Simulation summary

When 2H-WSe2 (P63/mmc) with P on 6.25% of the Se sites (2.0×10²¹ cm⁻³) (bulk layered crystal, periodic array of neutral dopants, at the undoped r2SCAN+rVV10 lattice, no spin-orbit coupling) is calculated with LAK on r2SCAN+rVV10 geometries (remark: not checked against measurements), the Fermi level below the valence band edge (undoped host with as many holes in rigid bands) is 0.466 eV and the density of states at the Fermi level (undoped host with as many holes in rigid bands) is 1.1e+22 per eV per cm³.